First-principles data

With r2SCAN+rVV10, we obtain for TiFeCs2S4 [Fddd, orthorhombic] an electron m* (∥ a) of 5.7 mₑ and an electron mass parallel to the b-axis of 5.8 mₑ.
With r²SCAN, we obtain for In9Ag2Ca3 [Immm, orthorhombic] an average Ca Bader charge of 1.38 e, an average Ag Bader charge of -0.46 e and an average In Bader charge of -0.36 e.
Calculations on PdNi3LaB [P6/mmm, hexagonal] with r²SCAN yield a resistivity–mean free path product along the worst axis of 28.9 ×10⁻¹⁶ Ω m².
With r²SCAN, we obtain for MoVNb3 [C2/m, monoclinic] an average volume of niobium atoms by Bader partitioning of 17.1 Å^3, an average volume of vanadium atoms by Bader partitioning of 13.5 Å^3 and an average volume of molybdenum atoms by Bader partitioning of 19.1 Å^3.
With r²SCAN, we obtain for Ga4NiMnSc2 [Amm2, orthorhombic] a per-atom electron population of the occupied Sc(3d) states of 1.9, a mean energy of the filled scandium 3d states measured from the Fermi level of -1.95 eV, a per-atom electron population of the occupied Mn(3d) states of 5.6, a mean energy of the filled manganese 3d states measured from the Fermi level of -2.94 eV, a per-atom electron population of the occupied Ni(3d) states of 8.9 and a mean energy of the filled nickel 3d states measured from the Fermi level of -2.02 eV.
Calculations on TiNiPd3 [C2/m] with r²SCAN yield a reflectivity (450 nm) of 65 %, a reflectivity (550 nm) of 62 %, a reflectivity (633 nm) of 60 % and a reflectivity (650 nm) of 60 %.
With r²SCAN, we obtain for Pb3Zn3WO14P2 [P321, trigonal] a compression modulus of 85 GPa.
With HSE06, we obtain for C14H12Ag2N8S2 [Aea2, orthorhombic] a theoretical direct band gap of 2.55 eV and a theoretical Eg (with SOC) of 2.54 eV.